DFT results

trigonal LaO [P3m1, no. 156] | r²SCAN | E_f -3.04 eV/atom
orthorhombic Mn15O16 [Pmm2, no. 25] | r²SCAN+U | E_f -1.95 eV/atom
Na7Fe9O18 [P-1] | r²SCAN+U+rVV10 | E_f -1.70 eV/atom
Zr6CoAl2 [P-62m] | r²SCAN | E_f -0.33 eV/atom